Simulation summary

amorphous InGaZnO$_{4}$ quenched at 3 K/ps, 24 Ga atoms, no defects, quench #5 / LAK on r²SCAN geometries (remark: such values missed their lab check; a learned potential made the glass) / mean abs(C_Q) of Ga-71 over all sites 15.6 MHz / mean absolute value of C_Q (eQV_zz/h) for ⁷¹Ga in the 19 GaO4 units 16.3 MHz / mean absolute value of C_Q (eQV_zz/h) for ⁷¹Ga in the 4 GaO5 units 14.5 MHz
Pt (111), bare, tricarbonyl(2,3-dimethylbutadiene)ruthenium adsorbed, lateral cell area: 1.07 nm² / optB88-vdW//r²SCAN+rVV10 (remark: not checked against measurements; its electronic state is in doubt; the adsorbed molecule has a nearly broken bond) / energy of molecular adsorption, with negative values meaning bound -2.44 eV
adlayer of PhMe on Mo(110), simulation cell of 1.12 nm² in the surface plane / rev-vdW-DF2 (remark: not checked against measurements) / ΔE$_{ads}$ per adsorbate (mean, 0.9 nm^-2, negative = exothermic) -2.58 eV / ΔE$_{ads}$ per adsorbate (mean, 1.8 nm^-2, negative = exothermic) -2.49 eV / ΔE$_{ads}$ per adsorbate (mean, 2.7 nm^-2, negative = exothermic) -1.98 eV
a free-standing (0001) film of 3 cation layers cut from wurtzite (P63mc) AlN, 2×2 cell, with 1 × (N³⁻ added on the positive face and N³⁻ taken off on the negative face) per 33 Å² cell / r²SCAN on r²SCAN+rVV10 geometries (remark: not checked against measurements; unsure, as the film's gap is nearly or fully closed in r2SCAN+rVV10; rough, as the bare film leaves this phase) / ΔE per added surface charge pair vs. the bare slab (ΔE < 0 is favorable) 6.308 eV
pristine (100) surface of TiN, reaction PhSH → SPh* + H* (by S-H scission, on the surface's metal atoms; PhSH = benzenethiol), lateral cell area: 1.16 nm² / rev-vdW-DF2//r²SCAN+rVV10 (remark: not checked against measurements) / ΔE$_{rxn}$ (separated reactants → adsorbed products, surface annealed) -1.65 eV
metal-insulator-metal structure with W(110) electrodes and an amorphous HfO$_{2}$ dielectric, Hf atom (bonded to 6 O at 2.04 to 2.25 Å; 3.1 Å into the amorphous HfO2 from the electrode's outer plane) in a stack / LAK ΔSCF on r²SCAN geometries (remark: atoms' shifts narrowly missed their lab check; one small model of the interface; the stack has a lower, rebuilt form; the shift's zero is unsure by a few tenths of an eV; the frozen core made Hf's shifts 21% too large in test molecules) / Hf 4f binding energy shift relative to the average in amorphous HfO$_{2}$ at 3 to 5.5 Å from the metal -0.26 eV
gaseous InMe(OSiH3), name: methyl(siloxo)indium / binary-encounter-Bethe (BEB) theory on Hartree-Fock orbitals with an ωB97M-V threshold (remark: not checked against measurements) / total electron-impact ionization cross section Q$_{ion}$(50 eV) 11.6 Å² / total electron-impact ionization cross section Q$_{ion}$(70 eV) 12.4 Å² / total electron-impact ionization cross section Q$_{ion}$(100 eV) 12.1 Å² / total electron-impact ionization cross section Q$_{ion}$(200 eV) 9.74 Å² / total electron-impact ionization cross section Q$_{ion}$(500 eV) 5.86 Å² / total electron-impact ionization cross section Q$_{ion}$(1000 eV) 3.60 Å²
reaction SiCl* + H* → HCl* + Si* on Mo/Si-terminated tetragonal MoSi2(110) / harmonic transition-state theory on optB88-vdW//rev-vdW-DF2 (remark: the same calculation in rev-vdW-DF2 missed its lab check on barriers; only an estimate, as no saddle converged) / log10 of the forward reaction rate per site in s⁻¹ at unit coverages and 200 °C 0.3 / log10 of the forward reaction rate per site in s⁻¹ at unit coverages and 300 °C 2.5 / log10 of the forward reaction rate per site in s⁻¹ at unit coverages and 400 °C 4.1 / log10 of the site-normalized backward rate constant in s⁻¹ at unit coverages, 300 °C 9.7
wurtzite AlN co-doped with Mg (25% of cation sites) and Ge (25% of cation sites), fully relaxed, single Al$_{24}$Mg$_{12}$Ge$_{12}$N$_{48}$ SQS, single domain / r²SCAN+rVV10 (remark: this method missed its lab check) / d33 piezoelectric coefficient 5.3 pm/V / d31 piezoelectric coefficient -2.3 pm/V / d15 piezoelectric coefficient -3.2 pm/V / effective piezoelectric coefficient d33,f of a clamped film along c 3.90 pm/V
amorphous In-Ga-Zn oxide (In:Ga:Zn = 3:1:1), In atom (neighbours O at 2.20, 2.22, 2.26, 2.28, 2.29, 2.30 and 2.50 Å; nearest metal In at 3.10 Å; 4.39 Å from the defect) at an O vacancy (charge +1; the missing O was bonded to 3 In; nearest metals In at 2.0 Å, In at 2.1 Å, In at 2.3 Å, In at 3.3 Å and Ga at 3.6 Å) / LAK on r²SCAN geometries (remark: not checked against measurements; a learned potential made the glass; it may ionize in a larger cell; the isotropic part lacks core polarization; this form is never the stable one in HSE06) / isotropic ¹¹⁵In HFCC 146 MHz / principal hyperfine parameter A$_{ii}$ of ¹¹⁵In (smallest in magnitude) 145 MHz / second-strongest principal hyperfine coupling to the indium-115 nucleus 146 MHz / ¹¹⁵In hyperfine coupling tensor principal component (largest in magnitude) 148 MHz
gas-phase dissociative electron attachment e⁻ + CuCp(NH3) → Cu(NH3) + Cp⁻ / r²SCAN-D4//ωB97X-D3(BJ) (remark: not checked against measurements) / 0 K thermochemical threshold energy 1.47 eV
beta-Si3N4 (space group P63/m), S on N's site, charge -3, on the N site with 3 Si at 1.73 to 1.74 Å, atom: N with 3 Si at 1.70 to 1.98 Å, 2.9 Å from the defect / r²SCAN ΔSCF (remark: such values missed their lab check) / ΔE$_{B}$(N 1s) relative to the same site in the perfect lattice -2.54 eV / N 1s BE shift referenced to the mean over N sites in the pristine host -2.43 eV / N 1s BE shift due to initial-state effects, relative to the same lattice site in the pristine bulk -2.19 eV / final-state contribution to the N 1s core-level shift relative to the same site in the perfect crystal -0.35 eV
a-In-Zn-O (cation ratio In:Zn = 1:1), O atom (bonded to 1 In and 3 Zn; 3.66 Å from the defect) at interstitial H (charge -1; as a hydroxyl; nearest metals Zn at 2.2 Å, Zn at 2.4 Å, In at 2.6 Å, In at 2.6 Å and In at 2.7 Å) / r2SCAN (remark: such values missed their lab check; a learned potential made the glass; metals trap two of the electrons, and in HSE06 such forms are almost never as stable as charge +1; includes a lasting rearrangement of the glass) / C_Q(¹⁷O) -2.39 MHz / asymmetry parameter η of the electric field gradient tensor 0.86
silicon (Si), substitutional Y impurity ($\mathrm{Y_{Si}}$), ground-state configuration in each charge state / HSE06 / ΔE$_{f}$ (q = 0) at a hydrostatic volume change ΔV/V$_{0}$ = -1.5% 97 meV / ΔE$_{f}$ (q = 0) at a hydrostatic volume change ΔV/V$_{0}$ = +1.5% -112 meV / change in defect formation energy at -2% biaxial strain in the (001) plane, most favorable orientation, charge state 0 56 meV / change in defect formation energy at +2% biaxial strain in the (001) plane, most favorable orientation, charge state 0 -300 meV / change in defect formation energy at -1% strain under uniaxial stress along [110] for charge state 0, most favorable orientation 16 meV / change in defect formation energy at +1% strain under uniaxial stress along [110] for charge state 0, most favorable orientation -86 meV
bond scission of adsorbed SiH$_{3}$SiHSiH$_{3}$ that gives SiH$_{3}$SiH* and SiH$_{3}$* on the Si-terminated (110) surface of Mo$_{3}$Si / harmonic transition-state theory on r²SCAN+rVV10//rev-vdW-DF2 (remark: the same calculation in rev-vdW-DF2 missed its lab check on barriers; an adsorbate has partly split) / 200 °C forward rate constant, log10(k/s⁻¹) 8.6 / 300 °C forward rate constant, log10(k/s⁻¹) 9.4 / 400 °C forward rate constant, log10(k/s⁻¹) 9.9 / log10 of the site-normalized backward rate constant in s⁻¹ at unit coverages, 300 °C 2.1
gaseous SiMeF3⁻, doublet, anion of: trifluoro(methyl)silane / ωB97X-D3(BJ) (remark: the ion is at best metastable) / zero-point vibrational energy 1.186 eV / lowest normal-mode frequency (harmonic) 90 cm^-1 / highest harmonic vibrational frequency 3124 cm^-1
substitutional Ru on the Si site 0.6 Å below the Ni-terminated δ-Ni$_{2}$Si(100) surface, lattice constants ordered b < a < c / rev-vdW-DF2 (remark: this method missed its lab check on pure metals; reference state: metastable, as a structure with a displaced host atom lies lower) / impurity segregation energy, E(this site) − E(same site type 3.5 Å deep) -0.31 eV
(2×1)-reconstructed Si$_{0.5}$Ge$_{0.5}$(100) with each dimer atom capped by one Cl, reaction Cl* + SiHCl3 → H* + SiCl4, 1.22 nm² surface unit cell, gas-phase pressure of 10 Pa / transition-state theory on ωB97M-V//r²SCAN+rVV10 (remark: r2SCAN+rVV10 missed its lab check on sticking probabilities; one random arrangement of the alloy) / log10 of the net turnover frequency in s⁻¹ at 150 °C, neglecting competing reactions -20.0 / log10 of the net turnover frequency in s⁻¹ at 250 °C, neglecting competing reactions -16.3 / log10 of the net turnover frequency in s⁻¹ at 350 °C, neglecting competing reactions -13.7 / log10 of the net turnover frequency in s⁻¹ at 450 °C, neglecting competing reactions -11.8
fluorinated (111) facet of bixbyite In$_{2}$O$_{3}$ carrying 3.4 F per square nanometre, reaction InCl2* + F* + HCl(g) → InCl3* + HF(g) at a top In atom (originally bonded to 3 O and 3 F), lateral cell area of 1.78 nm² / r²SCAN+rVV10 (remark: not checked against measurements; a state may be metastable) / ΔE of ligand uptake -0.28 eV
iridium (Ir) (space group Fm$\bar{3}$m), freestanding 1.09-nm-thick (110)-oriented thin film, 8 layers of atoms, upper face decorated with ordered hydrogen adatoms at an areal density of 9.5 nm⁻² / PBEsol on rescaled r²SCAN geometries (remark: this method missed its lab check on elements' work functions) / electron work function W, mean of the top and bottom sides 5.27 eV
bimolecular gas-phase abstraction step H + TaBr$_{5}$ → TaBr$_{4}$ + HBr / ωB97X-D3(BJ) / entropy change of the reaction at 298 K and 1 bar 55.2 J/(mol K) / ΔZPE_rxn 13.2 kJ/mol
non-crystalline In–Ga–Zn oxide with [In]:[Ga]:[Zn] = 1:3:2, O atom (bonded to 1 In and 3 Zn; 3.01 Å from the defect) at an O vacancy holding two H (charge 0; as two H on metals; the missing O was bonded to 2 In, 1 Ga and 1 Zn; nearest metals In at 1.6 Å, Ga at 1.8 Å, Zn at 2.7 Å, In at 3.3 Å and Ga at 3.8 Å) / HSE06 on r²SCAN geometries (remark: such values missed their lab check; a learned potential made the glass; the structure isn't a minimum in HSE06; includes a lasting rearrangement of the glass) / C_Q(¹⁷O) -3.42 MHz
V_O + 2 F near the a-HfO$_{2}$/a-InGaZnO$_{4}$ interface, distance from interface 1 into the amorphous InGaZnO$_{4}$: 6.3 Å / r2SCAN (remark: one site in one model; a nearby site is lower; a lower state of another sort isn't counted; a lower structure may be missing; not checked against measurements) / E$_{B}$ (bound if positive) relative to 2 separate interstitial F atoms at 5.0 Å in a-InGaZnO$_{4}$, for E$_{F}$ = E$_{VBM}$(a-InGaZnO$_{4}$) 2.53 eV / binding energy (positive if bound) relative to 2 separate atoms of interstitial F 5.0 Å into the amorphous InGaZnO$_{4}$, Fermi level at mid-gap of amorphous InGaZnO$_{4}$ 2.53 eV / F binding energy, positive when bound, referenced to 2 separate F_i 5.0 Å into a-InGaZnO$_{4}$, E$_{F}$ at the CBM of a-InGaZnO$_{4}$ 2.53 eV
diamond(100)(2×1) + 7.9 F/nm², adsorbed on the bare symmetric-dimer surface, reaction F(g) → F(surface), lateral cell area of 1.01 nm² / r²SCAN+rVV10 (remark: this method missed its lab check on metals; r2SCAN+rVV10's magnetism here may be an artefact) / cumulative average reaction energy up to this coverage, starting from zero -4.83 eV